| Compound | System | Method | Remark | Result |
|---|---|---|---|---|
| slab model of the monoclinic Hf0.5Zr0.5O2 (111) surface (P21/c, free-standing, 4 cation layers) | clean surfaces, Hf and Zr occupying alternate lattice planes | r²SCAN+rVV10 | the same calculation in HSE06 missed its lab check; the k-mesh can miss a band edge | ionization energy (IE) from the bulk VBM to the mean vacuum level of the two faces 7.29 eV |
| freestanding nanosheet of polar Pmn2_1-phase HfO2 with (011) faces and 5 cation layers | indexed on a 3.4 × 5.1 × 3.8 Å cell, with 2 H2O taken up on each face per 43 Å² cell, faces named by its polarization as cut | r²SCAN+rVV10 | not checked against measurements; the film left that phase as it relaxed, and what it became depends on the search; sensitive to the arrangement of H; the k-mesh can miss a band edge | ionization potential (IP) on the positive-polarization side 6.32 eV; E_vac − E_VBM at the negative polar surface 5.92 eV; electron affinity (positive polarization face) 1.58 eV; E_vac − E_CBM at the negative polar face 1.18 eV; computed band-gap energy (counting any surface states) 4.73 eV |
| vacuum-separated ZrO2 (111) slab containing 5 cation planes and constructed from the non-centrosymmetric orthorhombic structure (space group Pca2_1) | P ∥ c, 2 × (O → NH) per face, 46 Å² cell | r²SCAN+rVV10 | not checked against measurements; sensitive to the arrangement of H; the k-mesh can miss a band edge | ionization potential (IP) on the positive-polarization side 4.78 eV; E_vac − E_VBM at the negative polar surface 6.19 eV; electron affinity (positive polarization face) 1.75 eV; E_vac − E_CBM at the negative polar face 3.15 eV; computed band-gap energy (counting any surface states) 3.04 eV |
| a free-standing (100) film of 2 cation layers cut from cubic (fluorite, Fm-3m) CeO2 | bare | r²SCAN+rVV10 | not checked against measurements; it may have no barrier to the lower form; only metastable; the k-mesh can miss a band edge | ionization energy of the surface with the higher vacuum level 6.49 eV; ionisation energy on the lower-vacuum-level side 6.45 eV; electron affinity E_ea of the termination with the higher vacuum energy 4.43 eV; depth of the conduction band minimum below the lower of the two surface vacuum levels 4.40 eV; computed band-gap energy (counting any surface states) 2.05 eV |